Calculated properties

Calculations on BaAlBO4 in R3c with DD-r2SCANH with spin-orbit coupling yield an excess of the least direct gap over the band gap by DD-r2SCANH of 0.00 eV. Calculations on CaPb₂TeO₆ in #15 with DD-r2SCANH with spin-orbit coupling yield an excess of the least direct gap over the band gap by DD-r2SCANH of 0.04 eV. Calculations on SrHf₄O₉ in #82 with DD-r2SCANH with spin-orbit coupling yield an excess of the least direct gap over the band gap by DD-r2SCANH of 0.08 eV. Calculations on triclinic K₂Mo₄O₁₃ with DD-r2SCANH with spin-orbit coupling yield an excess of the least direct gap over the band gap by DD-r2SCANH of 0.05 eV. Calculations on BaHg(CO3)2 in P21/c with DD-r2SCANH with spin-orbit coupling yield an excess of the least direct gap over the band gap by DD-r2SCANH of 0.24 eV. With DD-r2SCANH with spin-orbit coupling, we obtain for Cs₂SrBr₂Cl₂ in #24 an excess of the least direct gap over the band gap by DD-r2SCANH of 0.00 eV. With DD-r2SCANH with spin-orbit coupling, we obtain for Ir₂MoO₆ in #149 an excess of the least direct gap over the band gap by DD-r2SCANH of 0.13 eV. Calculations on NaNO3 in P-1 with DD-r2SCANH yield an excess of the least direct gap over the band gap by DD-r2SCANH of 0.16 eV. With DD-r2SCANH with spin-orbit coupling, we obtain for LaTeCl in #129 an excess of the least direct gap over the band gap by DD-r2SCANH of 0.00 eV. Calculations on CaO₂ in #139 with DD-r2SCANH yield an excess of the least direct gap over the band gap by DD-r2SCANH of 0.00 eV. Calculations on Na₃Tl(PO₄)₂ in #12 with DD-r2SCANH with spin-orbit coupling yield an excess of the least direct gap over the band gap by DD-r2SCANH of 0.33 eV. With DD-r2SCANH, we obtain for KF₃ in #166 an excess of the least direct gap over the band gap by DD-r2SCANH of 0.00 eV. Calculations on TiSi₂O₆ in #43 with DD-r2SCANH yield an excess of the least direct gap over the band gap by DD-r2SCANH of 0.07 eV. Calculations on Sr2CoH5 in I4mm with DD-r2SCANH with spin-orbit coupling yield an excess of the least direct gap over the band gap by DD-r2SCANH of 0.11 eV. Calculations on Cu2WO4 in Fmm2 with DD-r2SCANH with spin-orbit coupling yield an excess of the least direct gap over the band gap by DD-r2SCANH of 0.07 eV. With DD-r2SCANH with spin-orbit coupling, we obtain for Ba₃WO₆ in #225 an excess of the least direct gap over the band gap by DD-r2SCANH of 0.04 eV.